Calculations on tetragonal Zn2InSb2 in I4/mmm (under biaxial strain of +2.4% in the (110) plane) with vdW-DF-cx yield an average volume per atom of 24.7 A^3/atom.

Calculations on BaSr2Lu2O6 in I4/mmm with PBEsol yield an average volume per atom of 16.8 A^3/atom.

With r2SCAN, we obtain for tetragonal NpAsTe in P4/nmm (uniaxial [001] strain of +1%) an average volume per atom of 25.8 A^3/atom.

Calculations on AgCu2PSe4 in I-42m with HSE06 yield an average volume per atom of 22.1 A^3/atom.

Calculations on orthorhombic Ru4NiCu3Al8 in Amm2 (under biaxial strain of +1% in the (010) plane) with r2SCAN yield an average volume per atom of 13.1 A^3/atom.

With HSE06, we obtain for orthorhombic B6NP5 in Pmm2 (under biaxial strain of -1.5% in the (001) plane) an average volume per atom of 10.3 A^3/atom.

Calculations on monoclinic OsHBr2Cl4 in C2/m (under biaxial strain of -1% in the (100) plane) with CHGNet 0.3.0+D3(BJ) (machine-learned potential) yield an average volume per atom of 24.1 A^3/atom.

With PET-MAD-S 1.6 (machine-learned potential), we obtain for Sn6Si3C in R3m an average volume per atom of 26.5 A^3/atom.